Calculated properties

With r²SCAN on HSE06 geometries, we obtain for a nitrogen–hydrogen defect pair (N(O)–H(i)) in rutile germanium dioxide [P4_2/mnm] (charge +1, spin 1/2, about Cs symmetry, nucleus: O with 3 Ge at 1.89 to 1.91 Å, 2.66 Å from the atom with the most spin, mean of 2 alike) a quadrupole coupling eQVzz/h of ¹⁷O of 7.66 MHz and a net spin on the atom (in its Voronoi cell) of 0.022 electrons.
Calculations on tetragonal (P42/nmc) HfO2 with Be on 6.25% of the cation sites and compensating vacancies on 3.12% of the O sites (stress-free, one quasi-random Hf30Be2O62 cell) with DFT (PBEsol) (remark: not checked against measurements; the tetragonal cell is distorted, and is tetragonal only on average) yield a shortest edge of the pseudocubic cell of 5.053 Å, a middle edge of the pseudocubic cell of 5.056 Å and a longest edge of the pseudocubic cell of 5.135 Å.